Simulation summary

Q: What does DFT (r2SCAN) give for W5Si3 in I4/mcm (W5Si3-type crystal, [001] tensile test, cell otherwise free to relax) (remark: past the first instability in r2SCAN)?
A: The true stress at 37.5% elongation is 32.2 GPa, the true stress at 40% elongation is 32.2 GPa, the true stress at 42.5% elongation is 31.9 GPa and the true stress at 45% elongation is 31.2 GPa.

Q: What does DFT (r2SCAN) give for an ordered alloy with B on 1 of 8 Ga sites in GaAs in F-43m (neutral Ga7BAs8 cell of symmetry F-43m, in tension along [111], other stresses relaxed) (remark: the structure may change to another form before the highest stress)?
A: The true stress at 10% elongation is 9.55 GPa, the true stress at 12.5% elongation is 10.0 GPa, the true stress at 13.8% elongation is 10.4 GPa, the true stress at 15% elongation is 10.8 GPa, the true stress at 17.5% elongation is 11.3 GPa and the true stress at 20% elongation is 11.1 GPa.

Task: estimate the DFT (PBEsol) result for BaSnO3 in Pm-3m (cubic perovskite, uniaxial tension along [111], lateral stresses relaxed).
Answer: true stress at 1% elongation 2.30 GPa, true stress at 2.5% elongation 5.59 GPa, true stress at 5% elongation 10.6 GPa, true stress at 7.5% elongation 15.1 GPa and true stress at 10% elongation 18.9 GPa

Task: estimate the DFT (PBEsol) result for a periodically ordered alloy containing 1 Cd_In per 8 In lattice sites in InP in F-43m (neutral In7CdP8 supercell, space group F-43m, uniaxial tension along [111], all other stress components relaxed).
Answer: true stress at 15% elongation 11.9 GPa, true stress at 17.5% elongation 12.6 GPa and true stress at 18.8% elongation 12.6 GPa

Q: What does DFT (r2SCAN) give for HfN in Fm-3m (in tension along [111], other stresses relaxed) (remark: past the first instability in r2SCAN)?
A: The true stress at 20% elongation is 62.3 GPa, the true stress at 22.5% elongation is 69.0 GPa, the true stress at 25% elongation is 75.3 GPa, the true stress at 27.5% elongation is 81.1 GPa, the true stress at 30% elongation is 86.2 GPa and the true stress at 32.5% elongation is 90.5 GPa.

Task: estimate the DFT (r2SCAN) result for a periodically ordered alloy containing 1 Si_Ga per 8 Ga lattice sites in GaN in P6_3mc (WZ structure, P3m1 Ga7SiN8 cell, charge state q = 0, tension ∥ [0001], other σij = 0).
Answer: true stress at 12.5% elongation 23.9 GPa, true stress at 13.1% elongation 23.7 GPa, true stress at 13.8% elongation 23.0 GPa and true stress at 15% elongation 21.7 GPa

Q: What does DFT (PBEsol) give for Sn in I4_1/amd (β-tin-type (A5) structure, tensile loading along [001] with all remaining stresses relaxed to zero)?
A: The true stress at 1% elongation is 0.78 GPa and the true stress at 2.5% elongation is 1.78 GPa.

Task: estimate the DFT (PBEsol) result for an ordered alloy with Cr on 1 of 8 Ti sites in TiN in Fm-3m (neutral Ti7CrN8 cell of symmetry Fm-3m, in tension along [100], other stresses relaxed).
Answer: true stress at 12.5% elongation 29.5 GPa, true stress at 15% elongation 29.9 GPa, true stress at 17.5% elongation 30.3 GPa, true stress at 20% elongation 30.2 GPa and true stress at 22.5% elongation 29.7 GPa

Task: estimate the DFT (r2SCAN) result for HfSi2 in Cmcm (C49, cell axes c < a < b, [010] tensile loading with transverse stresses relaxed to zero).
Answer: true stress at 15% elongation 17.1 GPa, true stress at 17.5% elongation 18.3 GPa, true stress at 20% elongation 18.7 GPa, true stress at 22.5% elongation 18.6 GPa, true stress at 25% elongation 18.5 GPa and true stress at 27.5% elongation 18.7 GPa

Task: estimate the DFT (PBEsol) result for NbC in Fm-3m (tensile loading in the [111] direction, uniaxial stress state) (remark: past the first instability in r2SCAN).
Answer: true stress at 12.5% elongation 49.4 GPa, true stress at 15% elongation 56.9 GPa, true stress at 17.5% elongation 63.4 GPa, true stress at 20% elongation 68.4 GPa, true stress at 22.5% elongation 71.9 GPa and true stress at 25% elongation 74.4 GPa

Q: What does DFT (r2SCAN) give for Al3Sc in Pm-3m (L1₂ structure, superimposed hydrostatic pressure of 8 GPa, [100] tension, other stresses relaxed, stress and strain relative to the pressurized cell) (remark: past the first instability in r2SCAN)?
A: The true stress at 32.5% elongation is 26.7 GPa, the true stress at 35% elongation is 26.5 GPa, the true stress at 37.5% elongation is 26.4 GPa, the true stress at 40% elongation is 26.4 GPa, the true stress at 42.5% elongation is 26.4 GPa and the true stress at 45% elongation is 26.4 GPa.

Q: What does DFT (r2SCAN) give for Mo2C in Pbcn (ζ-Fe2N structure type, a < c < b setting, uniaxial tensile stress along [100] with all other stress components relaxed to zero)?
A: The true stress at 1% elongation is 3.21 GPa, the true stress at 2.5% elongation is 7.47 GPa, the true stress at 5% elongation is 13.2 GPa, the true stress at 7.5% elongation is 17.8 GPa, the true stress at 10% elongation is 21.1 GPa and the true stress at 12.5% elongation is 23.3 GPa.

Task: estimate the RPBE result for WC in P-6m2 (WC-type, [2-1-10] tension under a constant hydrostatic tensile stress of 2 GPa, other stress components relaxed, stress and strain relative to the hydrostatic state).
Answer: true stress at 15% elongation 53.1 GPa, true stress at 17.5% elongation 56.8 GPa, true stress at 20% elongation 59.4 GPa, true stress at 22.5% elongation 61.0 GPa, true stress at 25% elongation 61.2 GPa and true stress at 27.5% elongation 61.0 GPa

Q: What does DFT (PBEsol) give for SiC in F-43m (uniaxial strain εzz, z ⊥ (100), εxx = εyy = εxy = 0) (remark: past the first instability in r2SCAN)?
A: The true stress at 33% elongation is 88.1 GPa, the true stress at 36% elongation is 88.2 GPa and the true stress at 39% elongation is 86.2 GPa.

Q: What does DFT (r2SCAN) give for RuSi in Pm-3m (in tension along [210], other stresses relaxed) (remark: past the first instability in r2SCAN)?
A: The true stress at 7.5% elongation is 20.3 GPa, the true stress at 10% elongation is 24.6 GPa, the true stress at 12.5% elongation is 27.2 GPa, the true stress at 15% elongation is 28.5 GPa, the true stress at 17.5% elongation is 29.2 GPa and the true stress at 20% elongation is 29.5 GPa.

Q: What does RPBE give for TiO2 in I4_1/amd (anatase structure, uniaxial tension along [001], all other stress components relaxed)?
A: The true stress at 15% elongation is 12.3 GPa.

Q: What does RPBE give for TaN in P-6m2 (WC-type crystal, [2-1-13] tensile test, cell otherwise free to relax) (remark: past the first instability in r2SCAN)?
A: The true stress at 15% elongation is 41.9 GPa, the true stress at 17.5% elongation is 42.2 GPa, the true stress at 20% elongation is 41.4 GPa and the true stress at 22.5% elongation is 38.6 GPa.

Q: What does RPBE give for a periodically ordered alloy containing 1 Cd_Ru per 16 Ru lattice sites in Ru in P6_3/mmc (neutral Ru15Cd supercell, space group P-6m2, uniaxial tension along [0001], all other stress components relaxed)?
A: The true stress at 1% elongation is 4.11 GPa, the true stress at 2.5% elongation is 9.75 GPa, the true stress at 5% elongation is 17.7 GPa, the true stress at 7.5% elongation is 23.1 GPa, the true stress at 10% elongation is 25.6 GPa and the true stress at 12.5% elongation is 26.7 GPa.

Task: estimate the DFT (PBEsol) result for In2O3 in Ia-3 (bixbyite-type structure, in tension along [110], other stresses relaxed).
Answer: true stress at 1% elongation 1.59 GPa, true stress at 2.5% elongation 3.82 GPa, true stress at 5% elongation 7.25 GPa, true stress at 7.5% elongation 10.2 GPa, true stress at 10% elongation 12.7 GPa and true stress at 12.5% elongation 14.7 GPa

Q: What does RPBE give for TaAl3 in I4/mmm (D0₂₂, [111] uniaxial-stress tension (transverse and shear stresses zero))?
A: The true stress at 1% elongation is 2.35 GPa, the true stress at 2.5% elongation is 5.56 GPa, the true stress at 5% elongation is 10.1 GPa, the true stress at 7.5% elongation is 13.8 GPa, the true stress at 10% elongation is 16.3 GPa and the true stress at 12.5% elongation is 17.7 GPa.

Q: What does RPBE give for a periodically ordered alloy containing 1 Ir_Mo per 16 Mo lattice sites in Mo in Im-3m (uncharged Mo15Ir ordered cell, symmetry Pm-3m, pulled along [100] under uniaxial stress)?
A: The true stress at 12.5% elongation is 21.2 GPa and the true stress at 15% elongation is 18.8 GPa.

Task: estimate the RPBE result for GeTe in R3m (polar rhombohedral phase, tension in the [10-11] direction, other stresses zero).
Answer: true stress at 1% elongation 0.19 GPa, true stress at 2.5% elongation 0.44 GPa, true stress at 5% elongation 0.67 GPa, true stress at 7.5% elongation 0.83 GPa, true stress at 8.8% elongation 0.86 GPa and true stress at 10% elongation 0.84 GPa

Q: What does DFT (r2SCAN) give for an ordered alloy with Al on 1 of 16 Cu sites in Cu in Fm-3m (neutral Cu15Al cell of symmetry Im-3m, in tension along [110], other stresses relaxed)?
A: The true stress at 1% elongation is 1.41 GPa, the true stress at 2.5% elongation is 3.03 GPa, the true stress at 5% elongation is 4.69 GPa, the true stress at 6.2% elongation is 4.95 GPa, the true stress at 6.9% elongation is 4.97 GPa and the true stress at 7.5% elongation is 4.94 GPa.

Task: estimate the optB88-vdW result for SnS2 in P-3m1 (1T phase, [10-10] uniaxial tensile loading, remaining stresses relaxed to zero).
Answer: true stress at 1% elongation 1.04 GPa, true stress at 2.5% elongation 2.50 GPa, true stress at 5% elongation 4.65 GPa, true stress at 7.5% elongation 6.42 GPa, true stress at 10% elongation 7.78 GPa and true stress at 12.5% elongation 8.70 GPa

Task: estimate the optB88-vdW result for P in Cmce (A17 type, a < c < b, [001] tensile loading with all other stress components relaxed).
Answer: true stress at 1% elongation 0.48 GPa, true stress at 2.5% elongation 1.13 GPa, true stress at 5% elongation 2.19 GPa, true stress at 7.5% elongation 3.17 GPa, true stress at 10% elongation 4.06 GPa and true stress at 12.5% elongation 4.81 GPa

Q: What does DFT (PBEsol) give for W in Pm-3n (A15 structure, in tension along [111], other stresses relaxed)?
A: The true stress at 15% elongation is 28.9 GPa, the true stress at 17.5% elongation is 29.1 GPa and the true stress at 20% elongation is 29.2 GPa.

Task: estimate the DFT (PBEsol) result for CoAl in Pm-3m (uniaxial strain εzz, z ⊥ (111), εxx = εyy = εxy = 0).
Answer: true stress at 36% elongation 33.0 GPa

Q: What does DFT (r2SCAN) give for NiAl3 in Pnma (cementite structure with lattice parameters c < a < b, uniaxial tensile stress in the [010] direction, transverse stresses relaxed) (remark: past the first instability in r2SCAN)?
A: The true stress at 12.5% elongation is 13.8 GPa, the true stress at 13.5% elongation is 14.1 GPa, the true stress at 15% elongation is 13.6 GPa and the true stress at 17.5% elongation is 9.15 GPa.

Q: What does DFT (PBEsol) give for Co in P63/mmc (under a constant hydrostatic tension of 2 GPa, in tension along [0001], other stresses relaxed, stress and strain counted from the hydrostatic state) (remark: past the first instability in PBEsol)?
A: The true stress at 27.5% elongation is 38.7 GPa, the true stress at 30% elongation is 38.4 GPa and the true stress at 32.5% elongation is 37.9 GPa.

Q: What does RPBE give for ZrN in Fm-3m (tensile loading in the [210] direction, uniaxial stress state)?
A: The true stress at 15% elongation is 27.6 GPa, the true stress at 17.5% elongation is 27.1 GPa and the true stress at 20% elongation is 25.8 GPa.

Q: What does RPBE give for CoFe in Pm-3m (tensile loading in the [110] direction, uniaxial stress state) (remark: past the first instability in PBEsol)?
A: The true stress at 30% elongation is 32.3 GPa, the true stress at 32.5% elongation is 32.0 GPa and the true stress at 35% elongation is 31.6 GPa.

Q: What does RPBE give for Ni2Si in Pnma (isostructural with Co2Si, axes chosen so that b < a < c, pulled parallel to [001], only the axial stress nonzero)?
A: The true stress at 11.2% elongation is 10.8 GPa, the true stress at 12.5% elongation is 11.0 GPa, the true stress at 15% elongation is 11.9 GPa, the true stress at 17.5% elongation is 12.6 GPa, the true stress at 18.8% elongation is 12.9 GPa and the true stress at 20% elongation is 13.0 GPa.